Simulation summary

Task: estimate the hybrid DFT (HSE06) result for K3Th2NpN6 in C2/m.
Answer: theoretical energy gap 2.12 eV

Task: estimate the r2SCAN+rVV10 result for C10H8Cl2Cu2N2 in P-1.
Answer: per-atom electron population of the occupied N(2p) states 3.4, barycentre of the filled part of the N 2p band referenced to the valence band edge Ev -5.71 eV, per-atom electron population of the occupied H(1s) states 0.6, barycentre of the filled part of the H 1s band referenced to the valence band edge Ev -7.08 eV, per-atom electron population of the occupied Cu(3d) states 9.7 and barycentre of the filled part of the Cu 3d band referenced to the valence band edge Ev -1.53 eV

Task: estimate the r2SCAN+U+rVV10 result for VF4 in I4/mmm.
Answer: conduction-band effective mass parallel to the ab plane 31 m0 and electron mass parallel to the c-axis 21 m0

Q: What does r2SCAN+U give for WMnPb2O6 in Fm-3m?
A: The valence-band separation Ev1 − Ev2 within the VBM spin channel is 0.01 eV.